Computed values

Task: estimate the r2SCAN with HSE06 band edges result for VCoSi on c-BN(001) (remark: this method failed its lab check).
Answer: n-type barrier height 3.07 eV and p-type barrier height 2.71 eV

Q: What does r2SCAN give for TiSi on Si(001), with interfacial Er?
A: The areal energy density of the interface is 1.22 J m⁻².

Q: What does r2SCAN+rVV10 give for I4/m Zr5Te4(100) on F-43m SiGe(110)?
A: The shortest film–substrate distance is 2.67 Å and the interfacial dipole energy is -1.45 eV.

Task: estimate the dielectric-dependent PBE0 result for the a-La0.6Ta0.4O1.9/4H-SiC interface (remark: a learned potential made the glass).
Answer: calculated gate dielectric bandgap 5.874 eV

Q: What does r2SCAN give for PtSn2 on 6H-SiC(0001)?
A: The areal energy density of the interface is 1.52 J m⁻².

Q: What does r2SCAN with HSE06 band edges give for a largely disordered Lu3Zn gate electrode on a-Al2O3 (remark: a learned potential made the glass; doubtful)?
A: The p-type barrier height is 5.252 eV.

Q: What does HSE06 give for gallium occupying the silicon site at the interface of CaF2 grown on (111)-oriented silicon (1.95×10¹⁴ per cm²) (remark: a nearly equal site gives another shift; this method puts another site lower; an idealized interface; this method failed its lab check)?
A: The energy of the substitutional solute deep inside the Si region, relative to the primary interface site is 0.10 eV, the dopant energy on the Si lattice site in the second Si atomic layer from the interface, relative to the primary interface site is 0.00 eV and the energy difference ΔE for Si-site substitution in the first Si atomic layer, measured from the main interface site is -0.08 eV.

Task: estimate the r2SCAN with hybrid band edges result for the a-Al0.9Y0.1O1.5/GaN interface (remark: a learned potential made the glass; this method failed a lab check: barrier for electrons).
Answer: CBO (Al0.9Y0.1O1.5 relative to GaN) 2.451 eV